Compound, Symmetry, Theory, Remark, Enthalpy of formation [eV per atom]
CPbSi₈, R3m, DFT-LDA, doubtful: it includes the strain energy of another functional's geometry, 0.4
Mo7Cu, I4/mmm, PET-OMat-S (machine-learned potential), -, 0.2
ordered CdSe₀.₁₂₅Te₀.₈₇₅, Fmm2, vdW-DF2, doubtful: it includes the strain energy of another functional's geometry, -0.4
Ru2CoAl3, P4/mmm, PET-OMat-S (machine-learned potential), -, -0.6